## Pd-Cu compound PdCu3 (space group R-3m, rhombohedral), Zn incorporated on the Pd sublattice (Zn(Pd)), biaxial ε_∥ = -1% on (111), 11.1% Zn
DFT (PBEsol) results
lattice constant a: 5.117 Å
lattice constant c: 6.360 Å
mean distance from the doped site to its 12 nearest neighbours: 2.551 Å
change in volume per atom: -0.345 %

## Ti3Cr2N5 (space group C2/m)
PET-OMat-S (machine-learned potential) results
shear modulus (Hill average): 127.8 GPa
Young's modulus (Hill average): 323.0 GPa
Poisson's ratio (Hill average): 0.263
longitudinal speed of sound in a polycrystal: 8.370 km/s
transverse speed of sound in a polycrystal: 4.744 km/s
elastic Debye temperature: 747.2 K

## InGa2Al3N6 (space group P3m1), neutral In interstitial, 36-atom cell, from the pure elements
DFT-LDA results
remark: doubtful: it includes the strain energy of another functional's geometry
formation energy: 6.47 eV

## β-tin-type InSb, (100) surface plane, 11.6 Å thick
DFT (PBEsol) results
density of states within about 0.2 eV of the Fermi level: 0.367 states/eV per atom

## SnSiO4 (space group P-421m, tetragonal), neutral Sn vacancy defect (Vac(Sn)), supercell size: 24 atoms
PBEsol+D3(BJ) results
remark: doubtful: the moment doesn't fit the electron count, so bands are partly filled on this k-mesh
net spin moment of the cell: 3.861 μB
largest spin moment on one atom: 0.332 μB

## platinum nickel silicide (PtNiSi2) (space group P4mm, tetragonal)
r²SCAN+rVV10 results
density of states within about 0.2 eV of the Fermi level: 0.244 states/eV per atom
mean Fermi velocity: 5.868 10⁵ m/s

## VPBr (space group P63mc, hexagonal), free-standing 2D crystal, number of layers: 1
PBE+D3(BJ) results
mean distance to the nearest neighbour: 2.430 Å
height between the outermost atoms: 3.155 Å
lattice constant a: 3.284 Å

## hafnium titanium carbide (Hf3TiC4) (space group Pm-3m, cubic), Si incorporated on the C sublattice (Si(C)) (next to 4 Hf and 2 Ti), substitution level 1/16
DFT (PBEsol) results
substitution energy: 2.61 eV

## D022 TiAl3, (100) surface plane, 3.8 Å thick
DFT (PBE) results
work function: 4.24 eV

## hafnium titanium nitride (HfTiN2) (space group P-6m2, hexagonal), neutral N vacancy defect (Vac(N)), pure-element reservoirs, 36-atom supercell
DFT (PBE) results
formation energy: 2.95 eV

## InGa2As2Bi (space group P3m1, trigonal), (11-20) surface plane, 8.6 Å thick
DFT (PBE) results
surface energy: 0.27 J/m²

## B2NP (space group P3m1, trigonal), (11-20) surface plane, 7.2 Å thick
DFT (PBEsol) results
electron affinity: 3.99 eV

## Li4Cl3Br (space group C2/m, monoclinic), (010) surface plane, 9.1 Å thick
HSE06@PBE results
ionization potential: 7.31 eV

## tungsten molybdenum nitride (W3MoN4) (space group P-6m2, hexagonal), F incorporated on the N sublattice (F(N)) (next to 6 W), substitution level 1/12
r2SCAN meta-GGA results
substitution energy: 0.91 eV

## Cd4Te3Se (space group Pm-3m)
DFT (PBEsol) results
formation energy: -0.29 eV per atom

## Zn6Te5Se (space group P31m, trigonal), neutral Zn vacancy defect (Vac(Zn)) (site 3 of 3), supercell size: 36 atoms
r2SCAN meta-GGA results
mean outward shift of the defect site's first shell of neighbours: -0.128 Å
largest shift of a host atom: 0.152 Å

## GeSnSi2O8 (space group P3)
DFT (PBEsol) results
remark: doubtful
hole mass (harmonic mean over directions): 3.111 m_e

## GeSiO4 (space group P-421m, tetragonal), (001) surface plane, 5.6 Å thick
DFT-LDA results
electron affinity: 5.43 eV

## Sn2SSe (space group R-3m), (11-20) surface, 4.1 Å film
optB88-vdW results
ionization potential: 4.91 eV

## ThWB4 (space group Cmmm), (010) surface, 4.8 Å film
r2SCAN meta-GGA results
calculated band gap: 0.00 eV

## In2GaP2As (space group P3m1), (11-20) surface, 8.2 Å film
DFT (PBEsol) results
electron affinity: 3.98 eV

## antifluorite K2Se, (111) surface plane, 17.2 Å thick
PBE+D3 results
electron affinity: 1.19 eV

## cadmium mercury telluride (CdHgTe2) (space group Cm, monoclinic)
r2SCAN meta-GGA results
volume: 35.4 Å³ per atom

## MoVS4 (space group P-6m2)
PBE+D3(BJ) results
density of states within about 0.4 eV of the Fermi level: 0.296 states/eV per atom
spin polarisation near the Fermi level: -19.00 %
largest spin moment on one atom: 0.603 μB

## 2H-SnS2 (space group P-3m1, trigonal), free-standing 2D crystal, 2-layer slab
PBE0@PBE results
ionization potential: 7.72 eV
experiment: SnS2 (P-3m1): ionisation energy = 6.44 eV (single crystal, 300 K, slight surface contamination, possible band bending, XPS)

## scandium aluminum nitride (Sc2AlN3) (space group P-3m1, trigonal), (10-10) surface plane, 5.4 Å thick
DFT-LDA results
remark: doubtful: it includes the strain energy of another functional's geometry
surface energy: 2.91 J/m²

## CoPtGeSi (space group Pmn21, orthorhombic), (100) surface plane, 8.7 Å thick
optB86b-vdW results
remark: doubtful: it includes the strain energy of another functional's geometry
surface energy: 2.05 J/m²

## tungsten molybdenum germanide (WMoGe2) (space group P-3m1, trigonal), (10-10) surface plane, 8.2 Å thick
MACE-MPA-0 (machine-learned potential) results
surface energy: 1.77 J/m²

## ScInN2 (space group R-3m), Ti substituting for In, under +1.6% of biaxial strain in the (0001) plane ({111} on the underlying cubic axes), 25% Ti
DFT (PBE) results
calculated widest gap near the Fermi level: 0.907 eV
calculated gap between filled and empty levels: 0.000 eV

## Bi2Sb2SeTe5 (space group P2/m), sheet, 2 layers
PBE+D3(BJ) results
electron affinity: 4.47 eV

## rock-salt TaC, (001) surface plane, 13.4 Å thick
PET-OMat-S (machine-learned potential) results
surface energy: 1.19 J/m²
experiment: TaC (phase not stated): mean surface energy = 1.29 J/m² (1373 K)

## Cu-Al compound CuAl4 (space group C2/m, monoclinic), (001) surface plane, 11.9 Å thick
r2SCAN meta-GGA results
density of states within about 0.2 eV of the Fermi level: 0.374 states/eV per atom